Computed values

Compound & Case & Method & Remark & W-F bond length (min) [Å] & Longest W-F bond distance [Å] & Bond length between adsorbate W and surface Pt [Å] & Perpendicular height above the outermost heavy atom of the adsorbate-free substrate [Å] \\
\hline
bare (111)-oriented platinum surface & W atom (in F5W; bonded to 5 F, and to Pt of the surface) of the adsorbed product of the step WF6 → WF5* + F*, adsorption density 0.94 nm⁻² & r2SCAN+rVV10 & the program warned about the relaxation's electronic state; the product may have lower forms & 1.86 & 1.87 & 2.46 & 2.7 \\